Simulation summary

PBEsol predicts that the Si impurity in a Σ5(001) twist boundary of FCC Al (1.25 solutes per nm² of boundary) (remark: the same calculation in r2SCAN missed its lab check) has a segregation energy from its most stable site in bulk Al (negative if bound) (most stable site) of -0.20 eV.